r²SCAN predicts that Mn13Si2 in P-1, triclinic has a DOS at EF of 0.64 per eV per atom. r²SCAN gives AuCu6Pt in P4/mmm, tetragonal a DOS at EF of 0.23 per eV per atom. r²SCAN gives Ga8PdSc2 in P4/mmm, tetragonal a DOS at EF of 0.30 per eV per atom. r2SCAN+rVV10 gives PdLa5Te2 in Pbam, orthorhombic a DOS at EF of 1.20 per eV per atom. r²SCAN gives Au6CaGe2 in P4/mmm, tetragonal a DOS at EF of 0.29 per eV per atom. r²SCAN gives Al3Pd2Mg2 in C2/m, monoclinic a DOS at EF of 0.26 per eV per atom. r²SCAN predicts that Al2Cu3PdHf2 in P3m1, trigonal has a DOS at EF of 0.30 per eV per atom. r²SCAN predicts that GaLa3 in P21/m, monoclinic has a DOS at EF of 0.93 per eV per atom. r²SCAN predicts that Sn4ZnPd3La2 in P-4m2, tetragonal has a DOS at EF of 0.38 per eV per atom. r²SCAN predicts that Pt4Ba2Ge3As in P-4m2, tetragonal has a DOS at EF of 0.49 per eV per atom. r²SCAN predicts that GaGe2Si in I-42d has a DOS at EF of 0.50 per eV per atom. r²SCAN predicts that ScAg3Zn8 in P3m1 has a DOS at EF of 0.35 per eV per atom.